{"formula": "(2×1)-reconstructed silicon (100) surface with one bromine atom bonded to each dimer atom", "case": "one impact of a neutral 75 eV Ar atom, perpendicular incidence, target point 0.1 Å from the highest Si, line 0.77 Å from Br lying 2.1 Å above the top and 0.10 Å from Si lying at the top, substrate at 0 K", "xc": "PBEsol on r2SCAN geometries", "remark": "not checked against measurements; not converged with the k-mesh; a longer run might end differently; one trajectory, not a mean", "net impact-induced energy change after slab relaxation, counting departed species at rest and taking the unimpacted slab plus free projectile as zero [eV]": 13.41}
{"formula": "fluorinated m-HfO₂(1̄11) (18.3 F/nm²)", "case": "one impact of a neutral 25 eV Cl atom, perpendicular incidence, target point 0.1 Å from the highest Hf, line 0.54 Å from F lying 1.8 Å above the top and 0.10 Å from Hf lying at the top, substrate at 0 K", "xc": "RPBE on r2SCAN geometries", "remark": "not checked against measurements; one trajectory, not a mean", "residual energy change of the relaxed slab with the Cl and everything it emitted, at rest, versus the pristine slab and the isolated projectile [eV]": 2.92}
{"formula": "bare W(100) surface", "case": "one impact of a neutral 15 eV He atom, normal incidence, impact parameters 1.16 Å and 1.63 Å to two topmost W atoms, T = 0 K", "xc": "r2SCAN+rVV10 on r2SCAN geometries", "remark": "not checked against measurements; one trajectory, not a mean; too near zero to tell its sign", "net impact-induced energy change after slab relaxation, counting departed species at rest and taking the unimpacted slab plus free projectile as zero [eV]": -0.10}